We ran HSE06 on r2SCAN geometries on an In atom (neighbours O at 2.09, 2.15, 2.17, 2.17 and 2.20 Å; nearest metal Ga at 2.93 Å; 2.76 Å from the defect) at an O vacancy with one H 2.5 Å away (charge 0; as H on metal; the missing O was bonded to 2 In and 2 Zn; the metals nearest to the vacant site are In at 2.3 Å, Zn at 2.4 Å, Zn at 2.4 Å, In at 2.8 Å and Zn at 2.9 Å) in amorphous InGaZnO4 (remark: not checked against measurements; a learned potential made the glass; it may ionize in a larger cell; this method's Ga and In couplings were 30 to 70% too small in two measured radicals; the isotropic part lacks core polarization; this form is never the stable one in HSE06) and found that its a_iso(¹¹⁵In) is 212 MHz, its weakest principal hyperfine coupling to the indium-115 nucleus is 209 MHz, its ¹¹⁵In hyperfine coupling tensor principal component (intermediate in magnitude) is 210 MHz and its principal value of A(¹¹⁵In) with the largest magnitude is 218 MHz.
We ran LAK on r2SCAN geometries on the metal with the most spin at an O vacancy holding one H (charge 0; with one electron trapped on metals) in amorphous multicomponent oxide with In, Ga and Zn cations in a mole ratio of 1:2:1 (remark: not checked against measurements; a learned potential made the glass; the isotropic part lacks core polarization; such forms are almost never the stable ones; some sites may ionize in a larger cell) and found that its ⟨A_iso(¹¹⁵In)⟩ over 10 sites where that is In is 4839 MHz, its A_iso(¹¹⁵In) (min. of 10 sites where that metal is In) is 2115 MHz, its isotropic hyperfine coupling constant (hfcc) of indium-115, maximum for the 10 sites in which that atom is indium is 8607 MHz and its spread (1σ) of the ¹¹⁵In Fermi contact coupling constant over 10 sites where that is In is 2431 MHz.
When an In atom (neighbours O at 2.09, 2.10, 2.15, 2.16, 2.26 and 2.39 Å; nearest metal In at 3.06 Å; 4.87 Å from the defect) at an O vacancy with one H 2.4 Å away (charge 0; as H on metal; the missing O was bonded to 2 In and 1 Ga; the metals nearest to the vacant site are Ga at 1.7 Å, In at 2.0 Å, In at 2.6 Å, In at 3.1 Å and Ga at 3.5 Å) in non-crystalline In-Ga oxide of metal composition In:Ga = 1:2 is calculated with HSE06 on r2SCAN geometries (remark: not checked against measurements; a learned potential made the glass; this method's Ga and In couplings were 30 to 70% too small in two measured radicals; the isotropic part lacks core polarization; this form is never the stable one in HSE06), the a_iso(¹¹⁵In) is 123 MHz, the weakest principal hyperfine coupling to the indium-115 nucleus is 121 MHz, the ¹¹⁵In hyperfine coupling tensor principal component (intermediate in magnitude) is 121 MHz and the principal value of A(¹¹⁵In) with the largest magnitude is 129 MHz.